DFT results

Formula & Space group & System & Theory & Result \\
\hline
TiSnBi & Fddd & 119Sn Mössbauer spectroscopy & DFT-r2SCAN & isomer shift against CaSnO3 or SnO2 (Sn) 2.27 mm/s; quadrupole splitting (Sn) 2.22 mm/s; field gradient Vzz (Sn) -25.8 ×10²¹ V/m²; field gradient's asymmetry (Sn) 0.49 \\
AgFe2Mo3O12 & P-1 & - & r²SCAN+U & electron mass (along b) 6.5 m_e \\
FeGeF$_4$ & Pmn2$_1$ & - & r²SCAN+U & mean Bader charge (Fe) 1.60 e; mean Bader charge (Ge) 1.55 e; mean Bader charge (F) -0.79 e \\
CaLa$_4$As$_5$ & Immm & - & r²SCAN+rVV10 & electrons per atom (filled shells, La 5d) 1.9; electrons per atom (filled shells, La 4f) 0.2; band centre from the Fermi level (filled shells, La 4f) -0.74 eV; electrons per atom (filled shells, As 4s) 1.6; band centre from the Fermi level (filled shells, As 4s) -9.14 eV; electrons per atom (filled shells, As 4p) 4.0 \\
Li$_2$PbSiSe$_2$S$_2$ & C2 & - & DFT-r2SCAN & distance to the next valence band 0.26 eV \\
RbMnUTe₃ & P2₁/m & - & r²SCAN+rVV10 & quadrupole coupling size (Mn) 14.6 MHz; highest NQR line (Mn) 4.19 MHz \\
silicon tetrachloride (SiCl$_4$) & P2$_1$/c & - & r²SCAN+rVV10 & bulk over shear modulus 1.53; longitudinal sound speed 2.66 km/s; transverse sound speed 1.57 km/s; mean sound speed 1.74 km/s; Debye temperature 172 K; minimum lattice thermal conductivity 0.36 W/(m K) \\
PdPt3As & Cmcm & - & DFT-r2SCAN & colour CIELAB (L*) 80; colour CIELAB (a*) 0.00; colour CIELAB (b*) 4; colour CIELAB (C*) 4 \\